Computed values

Formula  Space group  Functional  Total magnetic moment per atom [Bohr magnetons per atom]
RhGa3P2  Cmc21, No. 36  r2SCAN+rVV10  0.0